DFT results

LiC2HO2 in P-1, Ge-for-C substitution (Ge_C) (next to 1 H), 1 in 12; HSE06; calculated widest gap near the Fermi level 2.662 eV; calculated gap between filled and empty levels 2.662 eV
KLaTi2O6 in Amm2, Se-for-O substitution (Se_O) (site 3 of 3), 1 in 24; HSE06; calculated widest gap near the Fermi level 3.275 eV; calculated gap between filled and empty levels 3.275 eV